Computed values

Compound & Space group & System & Theory & Bulk modulus B [GPa] \\
\hline
Co5Ni3Ru2 & Amm2 & - & SevenNet-0 (machine-learned potential) & 191 \\
Sr3Al3Si2SbO14 & P321 & - & PBEsol & 109 \\
La2GdAg & I4/mmm & - & PET-OMat-S (machine-learned potential) & 34 \\
TaMnPt6 & P4/mmm & - & PET-OMat-S (machine-learned potential) & 225 \\
Cu4N & Pm-3m & keeping the Co4N lattice & PBEsol & 274 \\
AuSnBi & P-43m & - & PBEsol & 75 \\
Mn5Ni & Amm2 & - & MEAM (force field) & 142 \\
Cs2ZnGeSe4 & P4/nbm & - & SevenNet-0 (machine-learned potential) & 19 \\